Q: What does MS-PBEl give for Hf2Cu2GeSiBiSb (space group I212121) (remark: doubtful: it includes the strain energy of another functional's geometry)?
A: The E_mix (ref. Hf2Cu2GeSiSb2 and Hf2Cu2GeSiBi2, both P-4m2) is 4.149 meV atom⁻¹.